Calculated properties

- rhombohedral Zr3Ru4In (R-3m, No. 166), (11-23) surface: r²SCAN specific surface energy 2.33 J/m2
- YSc2Mg2 (I4/mmm), (001) surface: r²SCAN specific surface energy 1.02 J/m2
- orthorhombic TiVO4 (C2221, No. 20), (101) surface: r²SCAN specific surface energy 0.68 J/m2
- orthorhombic Cs2AgVS4 (Fddd, No. 70), (001) surface: r²SCAN specific surface energy 0.13 J/m2